Calculated properties

formula	space group	theory	direct absorption onset at α = 1 μm⁻¹ [eV]	calculated energy difference ΔE (absorption onset minus band gap) [eV]	direct absorption onset at α = 10 μm⁻¹ [eV]	direct contribution to the absorption coefficient at 589 nm [per μm]	ideal PCE at 0.5 μm absorber thickness (direct transitions only) [%]
C10H12ClNO	P-1	r2SCAN+rVV10 shifted to the HSE06 gap	4.68	0.27	4.77	0.00	0.0